Simulation summary

cubic perovskite lanthanum aluminum oxide / AM05 / theoretical smallest direct gap 3.590 eV [measured: LaAlO3 (perovskite, R-3c): band gap = 5.6 eV]
MoSSe (No. 164), +3% uniaxial strain along [0001] / r2SCAN / theoretical smallest direct gap 1.719 eV